First-principles data

| crystal | space group | functional | magnetization M [μB/atom] |
|---|---|---|---|
| Sn₄Ti₆Y | R-3m, no. 166 | r2SCAN | 0.59 |